Computed values

Within TM, Nb substituting for Zr (site 2 of 2) in ZrMoN2 (R-3) (1 in 12) (remark: doubtful: it includes the strain energy of another functional's geometry) is found to have a substitutional energy of 0.74 eV. A neutral Br_Cl center in a sheet of AgBrCl (36-atom cell) was studied in optB88-vdW, where its average DOS within approximately ±0.4 eV of the Fermi level equals 0.786 states/eV per atom.